formula & symmetry & system & functional & result \\
\hline
MgMnRhPt & - & (110) slab, thickness ~9 Å, Cd replacing the outermost Mg atoms & HISS & density of states within about 0.2 eV of the Fermi level 0.233 states/eV per atom; spin polarisation near the Fermi level -32.88 %; largest spin moment on one atom 4.451 μB \\
Ti$_{2}$NbCN$_{2}$(110) surface & I4mm & 10.7 Å thick & TASK & density of states within about 0.2 eV of the Fermi level 0.331 states/eV per atom \\